{"compound": "Mn3ZnSeTe3", "space_group": "P3m1", "method": "PBEsol", "DOS near EF (about ±0.2 eV) [states/eV per atom]": 0.473, "degree of spin polarisation around EF [%]": -74.24, "maximum atom-resolved spin moment [μ_B]": 4.313}
{"compound": "Al3CuIn3Ge2", "space_group": "#189", "method": "r2SCAN+rVV10", "DOS near EF (about ±0.2 eV) [states/eV per atom]": 0.407}
{"compound": "SnAu2Sb", "space_group": "#123", "method": "HSE06", "DOS near EF (about ±0.2 eV) [states/eV per atom]": 0.379, "mean magnitude of the group velocity on the Fermi surface [10⁵ m/s]": 12.55}
{"compound": "Nb6TaZr", "space_group": "#38", "system": "+1.2% shear strain between [001] and [010]", "method": "HSE06", "DOS near EF (about ±0.2 eV) [states/eV per atom]": 1.098, "strain energy per atom [meV/atom]": 0.212, "shear stress [GPa]": 0.320}
{"compound": "CuNi2Al4Co", "space_group": "#99", "method": "HSE06", "DOS near EF (about ±0.2 eV) [states/eV per atom]": 0.241, "degree of spin polarisation around EF [%]": -13.42, "maximum atom-resolved spin moment [μ_B]": 1.204}
{"compound": "In4NSb3", "space_group": "R3m", "system": "at 6 GPa", "method": "GAM", "DOS near EF (about ±0.2 eV) [states/eV per atom]": 0.178}
{"compound": "ZnRh3Ca2", "space_group": "#166", "method": "SCAN", "DOS near EF (about ±0.2 eV) [states/eV per atom]": 0.845}
{"compound": "Zn2Rh4TiMg", "space_group": "#123", "system": "+3.6% shear strain between [100] and [001]", "method": "SCAN", "DOS near EF (about ±0.2 eV) [states/eV per atom]": 0.351}